compound & space group & method & remark & result \\
\hline
yttrium silver zirconium sulfide (YAgZrS4) & Imma & PBEsol & - & hole mass (harmonic mean over directions) 0.346 m_e; shear modulus (Hill average) 24.14 GPa; Young's modulus (Hill average) 65.16 GPa; Poisson's ratio (Hill average) 0.349; longitudinal speed of sound in a polycrystal 4.899 km/s \\
Pb2MgS2Se & I4/mmm & PBEsol & - & hole mass (harmonic mean over directions) 0.358 m_e; shear modulus (Hill average) 21.42 GPa; Young's modulus (Hill average) 57.05 GPa; elastic constant C11 97.87 GPa; elastic constant C12 51.99 GPa \\
PbN3Cl & P21/m & SG4 & doubtful & hole mass (harmonic mean over directions) 0.881 m_e \\
In6TeS5 & Cm & PBEsol+D3(BJ) & - & hole mass (harmonic mean over directions) 0.203 m_e; energy of mixing from InTe and InS in the R-3m structure 13.63 meV/atom \\
CaRbSbBr6 & P312 & optB86b-vdW & doubtful & hole mass (harmonic mean over directions) 3.302 m_e \\
In4Al3P6Bi & Cm & PBEsol & doubtful & hole mass (harmonic mean over directions) 0.292 m_e \\
Pt4Se3S & I-42m & r2SCAN & doubtful & hole mass (harmonic mean over directions) 0.632 m_e \\
TlBa2SbO6 & I4/m & LDA & - & hole mass (harmonic mean over directions) 1.354 m_e \\
MgGaAlSeS2Te & P1 & r2SCAN & doubtful & hole mass (harmonic mean over directions) 1.142 m_e \\
In4Se5S & Pm & PBEsol & doubtful & hole mass (harmonic mean over directions) 0.683 m_e \\
BaSrOsH6 & F-43m & r2SCAN & - & hole mass (harmonic mean over directions) 4.011 m_e; highest zone-centre vibration of the computed cell 1880 cm⁻¹; energy of mixing from Ba2OsH6 and Sr2OsH6 in the Fm-3m structure 14.63 meV/atom \\
BiMg2AsP2 & P1 & SCAN+rVV10 & doubtful & hole mass (harmonic mean over directions) 0.229 m_e \\
LuNbO4 & P21/c & r2SCAN & - & hole mass (harmonic mean over directions) 0.939 m_e \\
Na2GeBr2Cl2 & Cmmm & LDA & - & hole mass (harmonic mean over directions) 0.955 m_e; shear modulus (Hill average) 11.49 GPa; Young's modulus (Hill average) 29.40 GPa; highest zone-centre vibration of the computed cell 225.1 cm⁻¹; Poisson's ratio (Hill average) 0.280; longitudinal speed of sound in a polycrystal 3.330 km/s \\
zirconium titanium tin sulfide (ZrTiSnS6) & P3m1 & rVV10 & - & hole mass (harmonic mean over directions) 0.749 m_e \\
indium gallium aluminum arsenide (InGa2Al2As5) & Cm & PBEsol & - & hole mass (harmonic mean over directions) 0.130 m_e; shear modulus (Hill average) 37.63 GPa; Young's modulus (Hill average) 95.13 GPa; Poisson's ratio (Hill average) 0.264; Vickers hardness (empirical estimate) 5.682 GPa \\
AlAgSiTe4 & I-4 & PBEsol & - & hole mass (harmonic mean over directions) 0.251 m_e; shear modulus (Hill average) 19.27 GPa; Young's modulus (Hill average) 48.60 GPa; elastic constant C11 49.41 GPa; elastic constant C12 23.27 GPa; elastic constant C13 27.23 GPa \\
AlGa2PAs2 & Imm2 & PBEsol & - & hole mass (harmonic mean over directions) 0.175 m_e; shear modulus (Hill average) 44.36 GPa; Young's modulus (Hill average) 111.2 GPa; Poisson's ratio (Hill average) 0.253; Vickers hardness (empirical estimate) 6.699 GPa \\
BaSr3AsBiO & I4mm & r2SCAN & - & hole mass (harmonic mean over directions) 0.312 m_e; highest zone-centre vibration of the computed cell 294.8 cm⁻¹; energy of mixing from Sr4AsBiO and Ba4AsBiO in the I4mm structure -11.21 meV/atom \\
TiAl4GeO10 & Amm2 & r2SCAN+D3(BJ)-ATM & - & hole mass (harmonic mean over directions) 1.308 m_e \\
MgCdSeTe & R3m & BEEF-vdW & - & hole mass (harmonic mean over directions) 0.274 m_e \\
Mg4ZnO5 & Immm & r2SCAN & doubtful & hole mass (harmonic mean over directions) 2.094 m_e \\
BaCdPt2O6 & Amm2 & TASK & doubtful & hole mass (harmonic mean over directions) 2.191 m_e \\
Cd3MgTe2S2 & Fmm2 & PBEsol & - & hole mass (harmonic mean over directions) 0.254 m_e; shear modulus (Hill average) 14.79 GPa; Young's modulus (Hill average) 40.25 GPa; highest zone-centre vibration of the computed cell 317.4 cm⁻¹; energy of mixing from MgCd3Te4 and MgCd3S4 in the I-42m structure 38.09 meV/atom; Poisson's ratio (Hill average) 0.360 \\